Computed values

Calculations on W2Co2CuAl3 (Pmmm, No. 47) ((100) biaxial strain, ε = +0.75%) with EAM (force field) (remark: doubtful: it relaxed to a cell whose proportions differ from the given one's by over 8%) yield a volume per atom of 14.7 Å³ per atom.